MACE-MPA-0 (machine-learned potential) gives Ba2HfZrP4 (P4mm) a formation energy per atom of -1.04 eV atom⁻¹.
PBE gives GaSr₃N₃ (P6₃/m, hexagonal) (remark: doubtful: it includes the strain energy of another functional's geometry) a formation energy per atom of -0.86 eV atom⁻¹.
PBE+D3(BJ) predicts that ZrPtS4 (P2/c) (at 4 GPa) has a volume per atom of 18.5 Å³ per atom.
HSE06@PBE predicts that Ga₂InYO₆ (R3, rhombohedral) has a calculated Eg (direct) of 3.852 eV.